Gd7LuGa8O24 in Cm was studied in hybrid DFT (HSE06), where its theoretical bandgap energy equals 5.70 eV.

CuAl2AsSe2 in I-4m2 was studied in hybrid DFT (HSE06), where its theoretical Eg^dir equals 1.83 eV and its theoretical band gap in the presence of spin-orbit coupling equals 1.77 eV.